First-principles data

formula & symmetry & system & functional & remark & result \\
\hline
adsorbed NH$_{2}$ on the (10$\bar{1}$5) surface of ruthenium & - & slab cell with a surface area of 1.35 nm² & rev-vdW-DF2 & - & eΦ at an adsorbate coverage of 0.7 per nm² 4.59 eV; Δq$_{Bader}$ per adsorbate (mean, negative for electron gain) at 0.7 nm⁻² -0.34 e; eΦ at an adsorbate coverage of 3.0 per nm² 3.73 eV; Δq$_{Bader}$ per adsorbate (mean, negative for electron gain) at 3.0 nm⁻² -0.35 e; eΦ at an adsorbate coverage of 5.9 per nm² 2.90 eV; Δq$_{Bader}$ per adsorbate (mean, negative for electron gain) at 5.9 nm⁻² -0.36 e \\
non-crystalline In-Zn oxide of metal composition In:Zn = 1:3 & - & Zn atom (bonded to 5 O; 3.85 Å from the defect) at interstitial H (charge -1; as a hydroxyl; nearest metals Zn at 2.2 Å, Zn at 2.4 Å, Zn at 2.4 Å, In at 2.6 Å and Zn at 2.7 Å) & DFT-r2SCAN & such values missed their lab check; a learned potential made the glass; it may ionize in a larger cell; metals trap two of the electrons, and in HSE06 such forms are almost never as stable as charge +1; includes a lasting rearrangement of the glass & zinc-67 quadrupolar coupling C_Q -12.6 MHz; η$_{Q}$ 0.85 \\
IGZO (ZnInGaO$_{4}$) & R3m, #160 & Ar interstitial ($\mathrm{Ar_{i}}$), at the chemical-potential limit giving the lowest formation energy, Δμ(Ar) = 0 eV (elemental reference) & r²SCAN with HSE06 band edges & a lower state may be missing; not checked against measurements & ΔE$_{f}$(q = +2) with the Fermi energy at the VBM 2.18 eV; ΔE$_{f}$(q = +1) with the Fermi energy at the VBM 4.20 eV; ΔE$_{f}$(q = 0) with the Fermi energy at the VBM 5.99 eV; defect formation enthalpy with the Fermi energy at midgap 5.20 eV \\
Hf/N-terminated HfN(100) with adsorbed Hf(HI)N & - & - & RPBE//rev-vdW-DF2 & the same calculation in rev-vdW-DF2 missed its lab check; the program warned about an electronic state; some starts fell apart, so it may be short-lived & formation energy w.r.t. Hf(s) + HI(g) + NH$_{3}$(g) + H$_{2}$(g) 0.45 eV \\
bare RuAl(110) & - & surface Ru atom (bonded to 6 Al and 4 Ru, and to Ti of the adsorbate; level with the adsorbate-free surface's top heavy atom) beside reacted TiBr4 (split into Br3Ti (on Al and Ru) and Br (on Ru)), coverage 1.00 per nm² & r²SCAN ΔSCF on r²SCAN+rVV10 geometries & its lab check passed, but had no case like this; its calibration, in a metal, may not carry over; other products may be lower & Ru 3d5/2 BE (vs. E$_{F}$, one-point calibration to experiment) 279.16 eV \\
reaction ZrF$_{4}$(AsH$_{3}$)(g) → ZrF$_{3}$(AsH$_{3}$)(g) + F(g) & - & - & PBE0-D3(BJ)//ωB97X-D3(BJ) & not checked against measurements & bond cleavage energy at 0 K 6.55 eV \\
alpha-aluminum(III) oxide & - & Rh-on-Al substitution ($\mathrm{Rh_{Al}}$), spin magnetic moments of 1 and 2 μB in charge states -1 and -2, respectively & HISS & such values missed their lab check & relaxation energy in charge state -1, from the equilibrium geometry of charge state -2 1.71 eV; mean number of phonons emitted (Huang–Rhys factor) on relaxing in charge state -1 from the charge -2 geometry 27; ħω_eff, charge state q = -1, along the -1/-2 configuration coordinate 56 meV; relaxation energy in charge state -2, from the equilibrium geometry of charge state -1 1.77 eV; mean number of phonons emitted (Huang–Rhys factor) on relaxing in charge state -2 from the charge -1 geometry 30; ħω_eff, charge state q = -2, along the -1/-2 configuration coordinate 51 meV \\
ferroelectric o-phase (Pca21) Hf$_{0.5}$Zr$_{0.5}$O$_{2}$ (001) layer between two grounded Ti-terminated TiN (111) contacts & - & monodomain ordered-alloy film 8 cation layers thick, rock-salt TiN strained into registry with it, atomically sharp interfaces, cubic fluorite taken as zero polarization, N added to the top interface at 1/2 per outermost cation, P$_{down}$ state (away from the top electrode) & spin-polarized r²SCAN+rVV10 on geometries relaxed without spin & the same calculation in HSE06 missed its lab check; the film became distorted at an interface & electron barrier Φ$_{e}$ at the interface with negative bound polarization charge 1.10 eV; φ$_{Bn}$ at the interface where P points from the film into the electrode 0.48 eV; p-type Schottky barrier with polarisation pointing away from the interface 3.48 eV; φ$_{Bp}$ at the interface where P points from the film into the electrode 4.09 eV \\
solution-phase exchange [Ge(OH)$_{5}$]⁻ + H$_{2}$O$_{2}$ ⇄ [Ge(HO$_{2}$)(OH)$_{4}$]⁻ + H$_{2}$O (solvent: water) & - & ligand, in any protonation state: peroxide & ωB97M-V/SMD//B3LYP-D4 with no outer waters & not checked against measurements, and ωB97M-V/SMD's mean absolute error on binding constants is 8.1 log units & base-10 logarithm of the equilibrium constant at 25 °C 1.8; standard Gibbs free energy change for the reaction at 25 °C -10.1 kJ mol⁻¹ \\
bare Si(100), with buckled dimers (p(2×2)) & - & C atom (in C9H17HfN2; bonded to 3 H and N; one of 4 alike) of the adsorbed product of the step HfCp(NMe2)3 → Hf(C5H5)(NMe2)2* + NMe2*, coverage 0.85 per nm² & r²SCAN+rVV10 & the product may have lower forms & minimum C–H bond length 1.09 angstrom; maximum C–H bond length 1.10 angstrom; bonded C–N distance 1.48 angstrom; height z (z = 0 at the top heavy atom of the adsorbate-free surface) 1.2 angstrom \\
tetragonal (P42/nmc) Hf0.5Zr0.5O2 with Ce on 6.25% of the cation sites & - & clamped to the polar phase's (111) plane at 0% biaxial strain, in its own lowest orientation, one quasi-random Hf15Zr15Ce2O64 cell & DFT-r2SCAN & not checked against measurements & mean electronic dielectric constant 5.04 \\
a free-standing (101) film of 8 cation layers cut from polar orthorhombic (Pca21) HfO2 & - & polar axis c, with 3 H2O taken up on each face and 1 × (H⁺ taken off on the positive face and H⁺ added on the negative face) per 36 Å² cell & r²SCAN+rVV10 & not checked against measurements & interlayer relaxation between cation layers 7 and 8 relative to the bulk (numbered from the positive polar surface) -2.0 % \\
alpha-quartz SiO2 & P3221 & Ag on Si's site, charge 0, spin 1/2, about C2 symmetry, nucleus: O with 1 Si at 1.65 Å and 1 Ag at 2.05 Å, with the most spin, mean of 2 alike & DFT-HSE06 & HSE06, which gave the structure, may spread the hole too far & ¹⁷O principal hyperfine coupling constant (smallest in magnitude) 64.0 MHz; intermediate-magnitude principal value of the ¹⁷O hyperfine tensor 72.4 MHz; principal component of A(¹⁷O) with the largest absolute value -162 MHz; core contribution to the ¹⁷O Fermi contact term 63.2 MHz \\
interstitial H in a non-crystalline In-Ga-Zn mixed oxide (In:Ga:Zn = 1:1:2 by moles of metal) & - & structure 6, 162 atoms per cell, E$_{F}$ = E$_{C}$, μ = ½E(H$_{2}$) & DFT-r2SCAN & a learned potential made the glass; not checked against measurements; includes a lasting rearrangement of the glass & formation energy of a hydroxyl with two nearby trapped electrons at the most stable site in charge state -1 0.27 eV \\
gas-phase dissociative ionization e⁻ + Hf(NH2)(NMe2)3 → Hf(NH2)(NMe2)2⁺ + NMe2 + 2 e⁻ & - & - & r²SCAN-D4//ωB97X-D3(BJ) & not checked against measurements & thermochemical onset at 0 K 9.27 eV \\
bare Mo(110) & - & reaction Mo(C6H6)2 → C12H11Mo* + H* (by C-H scission) at a full inhibitor layer of acetic acid (bound by AcOH → C2H3O* + O* + ½ H2; 3.9 per nm²), 1.54 nm² cell, gas at 10 Pa & transition-state theory on optB88-vdW//r²SCAN+rVV10 & not checked against measurements; a structure isn't fully relaxed; assumes that the H is carried off; the top may be a constrained point on the way into the layer; with estimated vibrations & log10 of the net rate per site in s⁻¹ at 150 °C, for this reaction in the absence of competing ones -14.9; log10 of the net rate per site in s⁻¹ at 250 °C, for this reaction in the absence of competing ones -10.5; log10 of the net rate per site in s⁻¹ at 350 °C, for this reaction in the absence of competing ones -8.8 \\
w-ZnO(10$\bar{1}$0) (wurtzite) following HCl adsorption on the clean surface to θ = 0.7 nm⁻² & - & reaction HCl(g) → HCl(surface, split or whole), 1.34 nm² slab cell & r²SCAN+rVV10 & not checked against measurements & mean reaction energy between zero coverage and this coverage -2.21 eV \\
CaCuBi & P63/mmc & r2SCAN structure & DFT-PBEsol & without dispersion, so weakly bound layers or chains may lie too far apart; its Fermi surface is small, so slight doping could change this greatly; it has a gap, or nearly one, in some functional, so may be no metal & ρλ along the a axis at constant λ 139 ×10⁻¹⁶ Ω m²; (ρ₀λ)_c, constant mean free path 485 ×10⁻¹⁶ Ω m²; ρ×λ figure of merit (constant mean free path, from the isotropic average of the conductivity tensor) 183 ×10⁻¹⁶ Ω m² \\
bare CoSi2(111), ending in a Si-Co-Si trilayer & - & Si atom (bonded to 2 Cl, and to Co and Si of the surface) of intact adsorbed SiCl2, coverage 0.91 per nm² & PBEsol ΔSCF on r²SCAN+rVV10 geometries & its lab check passed, but had no case like this & Si 2p3/2 BE (vs. E$_{F}$, one-point calibration to experiment) 100.76 eV; Si 2p3/2 relative binding energy (substrate line set to zero) 1.18 eV \\
wurtzite GaN with 41.7% In on the cation sublattice & - & no applied stress, one quasirandom Ga$_{28}$In$_{20}$N$_{48}$ supercell, lowest-energy route found for polarity inversion of 48 f.u., path unconstrained & HSE06 on r²SCAN+rVV10 geometries & not checked against measurements & switching barrier E$_{b}$ 99.1 meV per formula unit \\
aqueous oxidation of the Si-C bond of Si(OSiH3)3-CH3 (a cluster model of a low-k organosilicate) by HO2⁻ & - & 3 additional explicit water molecules, 1 M etchant, stepwise oxidation & ωB97M-V/SMD//B3LYP-D4 & this method missed its lab check; probably too high, as this functional overestimates saddles with a long O-O bond & activation free energy at 25 °C (largest rise from the reactants or any earlier minimum) 120.8 kJ mol⁻¹; log10(k$_{Eyring}$/s⁻¹) per bond at 25 °C with 1 mol/L etchant -8.4; common logarithm of the per-bond second-order rate constant k$_{2}$ in L mol⁻¹ s⁻¹ (Eyring theory, 25 °C, infinite dilution) -8.4 \\
clean NiSi(010) surface (indexed in Pnma with b as the shortest axis) & - & surface Si atom (bonded to 4 Ni and Si, and to C and Co of the adsorbate; 0.1 Å above the adsorbate-free surface's top heavy atom) beside intact adsorbed CoCp(CO)2, adsorbate coverage of 0.89 per nm² & r²SCAN+rVV10 & the thin slab distorts; the surface is metastable, as it has a lower form; partly dissociated, with a bond stretched by over 18%; a bond of the surface opens & minimum Si–Ni bond length 2.32 angstrom; maximum Si–Ni bond length 2.37 angstrom; silicon–silicon bond length 2.52 angstrom; bond length between surface Si and adsorbate C 1.98 angstrom; bond length between surface Si and adsorbate Co 2.44 angstrom \\
amorphous indium gallium oxide (1:1 In:Ga) with one O replaced by N & - & O site, d(Ga–O) = 1.84, 1.85 Å and d(In–O) = 2.18 Å in the defect-free cell & DFT-HSE06 & a learned potential made the glass; not checked against measurements, and a related check on crystals missed; a single hole may be bound too weakly; one site in one model & effective Hubbard correlation energy U of the defect 0.49 eV \\
wurtzite gallium mononitride & - & In–H defect pair ($\mathrm{In_{Ga}}$–$\mathrm{H_{i}}$), charge +1, Cs symmetry, local vibrational mode: the 3rd highest of 6, a bend or wag of H across its bond to N & HSE06 at r²SCAN's lattice & - & harmonic vibrational frequency 899 cm-1 \\
vanadium trialuminide (Al$_{3}$V) & I4/mmm, #139 & N interstitial ($\mathrm{N_{i}}$), Al3Ti-type structure & RPBE & not checked against measurements & formation energy above that of the most favorable N site, at the Al-rich extreme where the formation energy of a native defect falls to zero 0.71 eV; formation energy above that of the most favorable N site, at the V-rich extreme where the formation energy of a native defect falls to zero 0.00 eV; E$_{f}$ − E$_{f}$,min for N sites at mid-range chemical potentials 0.00 eV \\
gas-phase reaction AlH(CH3)Br → Al(CH3)Br + H & - & - & ωB97M(2)//PBE0-D3(BJ) & not checked against measurements & reaction enthalpy at 298 K 351.1 kJ mol⁻¹ \\
amorphous In-Ga-Zn-O (In:Ga:Zn = 1:1:4) & - & O atom (bonded to 1 In, 1 Ga and 2 Zn; 2.85 Å from the defect) at an O vacancy holding one H (charge +1; as H on metal; the missing O was bonded to 1 Ga and 2 Zn; nearest metals Ga at 1.7 Å, Zn at 1.9 Å, Zn at 2.9 Å, Ga at 3.4 Å and Zn at 3.4 Å) & DFT-r2SCAN & such values missed their lab check; a learned potential made the glass & ¹⁷O quadrupolar coupling constant C_Q 1.46 MHz; η$_{Q}$ 0.87 \\
B_S defect in a free-standing 2H-WS$_{2}$ monolayer & - & - & rev-vdW-DF2 & such values missed their lab check & E(1+/0) - E$_{VBM}$ -0.21 eV; donor ionization energy (1+/0) 2.07 eV; absolute (+1/0) transition level (vacuum level = 0) -6.14 eV; acceptor ionization energy (0/1-) 0.68 eV; E$_{CBM}$ - E(0/1-) 1.18 eV; absolute (0/-1) transition level (vacuum level = 0) -5.25 eV \\
wolfram (W) & Im$\bar{3}$m, #229 & substitutional Cr atom ($\mathrm{Cr_{W}}$) & LAK + defect scattering theory & spin-orbit coupling would change it & Δρ$_{0}$/c in the dilute limit 0.508 μΩ cm per at.% \\
Ge(100)-(2×1) with 0.5 ML OH and 0.5 ML H (one of each on every dimer, OH all on one side of the row) & - & band of the symmetric C-H stretch of CH3 bonded to Si (3 modes per cell) at the reacting site after the step O-H* + SiMe3(NMe2) → O-SiMe3* + HNMe2, 1.3 nm² per periodic cell & r²SCAN+rVV10 & the product may have lower forms & intensity-weighted band centre (harmonic) 3011 cm-1; anharmonic vibrational frequency in the Morse approximation 2883 cm-1; harmonic frequency with H replaced by D 2163 cm-1 \\
[Y(H$_{2}$PO$_{4}$)(H$_{2}$O)$_{7}$]2+ in water & - & square antiprismatic, singlet, ligand bound by 1 phosphoryl O, protonated at phosphoryl O ×2; ligand, in any protonation state: phosphate & B3LYP-D4/C-PCM with no outer waters & - & distance from the most positive H to its bonded O atom 0.973 angstrom; zero-point vibrational energy (ZPVE) 548.2 kJ mol⁻¹; number of atoms directly bonded to the yttrium atom 8 \\
rock salt ZnO with Mg on 50% of the cation sites & - & stress-free, one quasi-random Zn24Mg24O48 cell & r²SCAN+rVV10 & - & effective coordination number around Zn 6.0; mean bond length around Zn 2.124 angstrom; effective coordination number around Mg 6.0; mean bond length around Mg 2.102 angstrom; effective coordination number around O 6.0; mean bond length around O 2.112 angstrom \\